Computed values

According to hybrid DFT (HSE06), TaLaRa₂O₆ [Fm3̄m, cubic] has a volume of 16.7 Å³/atom.

At the DFT (r2SCAN) level, AgMg₈Gd [P2₁/m, monoclinic] shows a volume of 22.9 Å³/atom.

At the DFT (r2SCAN) level, TaMn₂O₆ [P4₂/mnm, tetragonal] shows a volume of 10.3 Å³/atom.

At the r2SCAN+rVV10 level, Mn₂Sr₂SbAs₃ [Imm2, orthorhombic] shows a volume of 24.1 Å³/atom.